Calculations on Cl6 K1 Rb1 Ti1 [#82] (using the RbKZrCl₆ cell parameters) with DFT (PBEsol) yield a shear modulus (VRH average) of 2.75 GPa, a VRH-averaged elastic modulus E of 7.15 GPa, a c11 of 13.43 GPa, a c12 of 2.70 GPa and a c13 of 3.36 GPa.

Calculations on C4H9N5 [C2/c] with HSE06+D3 yield a theoretical band-gap energy of 6.98 eV.

With SevenNet-l3i5 (machine-learned potential), we obtain for Ge1 I6 K2 [#87] (remark: doubtful: the cell is unstable against strain in DFT) a c44 of 2.12 GPa, a Poisson's ratio νH in the Hill approximation of 0.371, a speed of sound (longitudinal, polycrystalline) of 1.688 km s⁻¹, an isotropic aggregate VS of 0.764 km s⁻¹ and a Debye temperature ΘD from the average sound velocity of 74.09 K.

With DFT (PBEsol), we obtain for MoGe2 [P6222] (+1.5% biaxial strain in the (0001) plane, other dimensions held) a strain energy Es of 7.863 meV atom⁻¹ and an avg. in-plane stress (+ = tension) of 5.428 GPa.

Calculations on ordered Al₀.₆₂₅Ga₀.₃₇₅Sb₀.₅As₀.₅ [#8] with DFT (r2SCAN) yield a bulk modulus B of 58 GPa.

With HSEsol, we obtain for anorpiment (As₂S₃) (pressure: 2 GPa) a theoretical minimum direct band gap of 2.577 eV and a median optical transition energy of 5.773 eV. As measured, As2S3 (phase not stated) at ambient pressure has a smallest direct gap of 2.9 eV (single crystal, optical absorption and reflectivity).

With PBEsol+DMFT, we obtain for S1 Se3 Sn1 Ti1 [#6] a maximum long-time d-shell magnetic moment in the paramagnetic phase of 0.000 Bohr magnetons, a maximum short-time (τ = 0) d-shell moment of 1.437 Bohr magnetons and a quasi-particle mass in units of the bare band mass of 1.021.

With r2SCAN+D3(BJ), we obtain for N [#194] a reflectance at 589 nm of 2.790 %, an optical constant n at 589 nm of 1.401, a k (589 nm) of 0.000, an optical constant n at 193 nm of 1.532 and a k (193 nm) of 0.000. Experiment gives N2 (solid) a refractive index of 1.22 (4 K).

Calculations on Al2 Mg1 O6 Sn1 [#164] with DFT (PBEsol) yield a volume per atom of 11.3 Å3/atom.

Calculations on B8 Hf1 Nb4 Ta1 [#12] (biaxially strained by +0.75% in the (001) plane) with PET-MAD-S 1.6 (machine-learned potential) yield a strain energy Es of 2.029 meV atom⁻¹ and an avg. in-plane stress (+ = tension) of 4.061 GPa.

With DFT-LDA, we obtain for Br1 Co1 O1 [#59] a theoretical band-gap energy of 0.00 eV.

With MACE-MPA-0 (machine-learned potential), we obtain for As2 Bi1 Y3 [#164] (P3m1 ordering, 33% unlike pairs) a formation energy of -1.32 eV atom⁻¹.

With r2SCAN+D3(BJ), we obtain for C2 Hg1 N2 O2 [#12] a volume per atom of 14.7 Å3/atom.

With hybrid DFT (HSE06), we obtain for PuTl3 [Pm-3m] a volume per atom of 27.1 Å3/atom.

With MS1, we obtain for Cu2 Mg3 Pt3 [#71] a density of electronic states g(E) within roughly 0.2 eV on either side of the Fermi level of 0.379 states/eV per atom.

Calculations on Mn5 Ta4 Y1 [#123] with DFT (PBEsol) yield a formation energy of -0.11 eV atom⁻¹.

Calculations on Co5 Fe7 Ni1 Pd1 [#99] with PET-OMat-S (machine-learned potential) yield a shear modulus (VRH average) of 54.88 GPa, a VRH-averaged elastic modulus E of 148.6 GPa, a c11 of 201.3 GPa, a c12 of 139.8 GPa, a c13 of 161.0 GPa and a c33 of 196.4 GPa.

Calculations on Pb2Hg2SSe3 [P3m1] with DFT (r2SCAN) (remark: without LO-TO splitting) yield a maximum zone-center phonon frequency (no LO-TO splitting) of 182 1/cm.

With TM, we obtain for C1 Se2 Ti6 [#12] a density of electronic states g(E) within roughly 0.2 eV on either side of the Fermi level of 0.682 states/eV per atom.

With DFT (r2SCAN), we obtain for Cu1 Ge1 Ni6 [#187] (under uniaxial strain of +3% in the [11̄00] direction, other dimensions fixed) a total magnetic moment per atom of 0.31 μB/atom.

Calculations on O11 Sb2 Sr1 Ta2 [#8] with hybrid DFT (HSE06) yield a theoretical band-gap energy of 3.81 eV.

Calculations on Ni1 S6 V2 [#12] with rev-vdW-DF2 yield a density of electronic states g(E) within roughly 0.2 eV on either side of the Fermi level of 0.589 states/eV per atom.

Calculations on C₂₂H₈S₆ [#2] (pressure: 0.5 GPa) with HSE06+D3 yield a theoretical minimum direct band gap of 1.514 eV.

Calculations on Cd1 Ga1 Ni4 Ti2 [#123] with hybrid DFT (HSE06) (remark: doubtful: the k-mesh, or the interpolation on it, may be too coarse) yield a density of electronic states g(E) within roughly 0.2 eV on either side of the Fermi level of 0.507 states/eV per atom.